Simulation summary

Compound & Symmetry & Functional & Result \\
\hline
LaBiF6 & Amm2 & r2SCAN & electrons per atom (filled shells, Bi 6p) 0.9; band centre from the valence band top (filled shells, Bi 6p) -3.57 eV; electrons per atom (filled shells, F 2p) 5.6; band centre from the valence band top (filled shells, F 2p) -2.11 eV \\
Sr2ZrPt7Ge3 & I-4m2 & r2SCAN & electrons per atom (filled shells, Ge 4p) 3.1; band centre from the Fermi level (filled shells, Ge 4p) -3.67 eV \\
Y3Mg3PdPtCu & P-6 & r2SCAN & electrons per atom (filled shells, Cu 3d) 9.8; band centre from the Fermi level (filled shells, Cu 3d) -3.21 eV \\
Au3Bi5Sb & P31m & r2SCAN+rVV10 & electrons per atom (filled shells, Au 5d) 9.6; band centre from the Fermi level (filled shells, Au 5d) -5.10 eV; electrons per atom (filled shells, Bi 6s) 1.9; band centre from the Fermi level (filled shells, Bi 6s) -10.94 eV; electrons per atom (filled shells, Bi 6p) 3.2; band centre from the Fermi level (filled shells, Bi 6p) -2.92 eV \\